First-principles data

Task: estimate the DFT-r2SCAN result for Ag6InSb (space group P-6m2, No. 187).
Answer: first-neighbor distance r(Ag–Ag) 2.92 Å, shortest Ag–In distance 2.97 Å and shortest Ag–Sb distance 3.00 Å